AlInGa6Sb8 (space group F-43m) by PBE -> formation energy -0.1 eV per atom